Si2CN4 (Aea2), Mo on Si's site | hybrid DFT (HSE06) | ZPL (h⁺ capture at q = -1) 3.73 eV | d_FC (hole capture, initial charge state -1) 1.21 eV | average phonon energy ⟨ħω⟩ for hole trapping at a defect of charge -1 88 meV | ΔE_b (classical, nonradiative hole capture, q = -1) 1.33 eV | PL band maximum ħω_max for radiative capture of a VBM hole in charge state -1 2.53 eV | 300 K emission peak width (FWHM) for capture of a VBM hole by the -1 charge state 0.79 eV